{"compound": "CsScS2", "space_group": "R-3m", "method": "r2SCAN", "lattice parameter a [Å]": 3.879, "unit cell dimension c [Å]": 23.89}
{"compound": "Ti2AlN", "space_group": "R3m", "system": "Nb substituting for Ti (site 2 of 2), 1 in 14", "method": "r2SCAN", "lattice parameter a [Å]": 2.970, "unit cell dimension c [Å]": 20.64, "average of the 3 shortest interatomic distances from the doping site [Å]": 2.167, "volumetric strain based on volume per atom [%]": 0.503}
{"compound": "monoclinic CaY2Se4", "space_group": "P2/m", "method": "r2SCAN", "lattice parameter a [Å]": 7.045, "b lattice parameter [Å]": 4.135, "unit cell dimension c [Å]": 7.185}
{"compound": "tetragonal Ti3Au4", "space_group": "I4/mmm", "method": "r2SCAN", "lattice parameter a [Å]": 3.371, "unit cell dimension c [Å]": 20.75}